Computed values

[rev-vdW-DF2] NH3 on HfN(100) with mixed Hf/N termination, 1.03 nm² cell (remark: the program warned about an electronic state): work function at an adsorbate density of 9.7 nm⁻² = 2.68 eV, average net Bader charge on each adsorbate at 9.7 nm^-2 = -0.16 e